First-principles data

Calculations on U2CaO6 (Immm, orthorhombic) with r2SCAN meta-GGA yield a largest atomic moment of 0.87 μB, a magnetisation of 0.00 T and a lead of parallel spins over the best other order of -2 meV per magnetic atom.
With r2SCAN meta-GGA, we obtain for OsSbAs (P21/c, monoclinic) a bulk modulus of 156 GPa.
With r2SCAN meta-GGA, we obtain for NpK2RbO4 (Pmna, orthorhombic) a density of 4.27 g/cm³, an energy above competing phases of 71 meV/atom, a cohesive energy of 4.64 eV/atom and a states at Fermi level of 0.13 per eV per atom.
Calculations on NbK3Se4 (I-43m, cubic) with DFT (PBE) yield a magnetic moment of 0.0 μB/atom.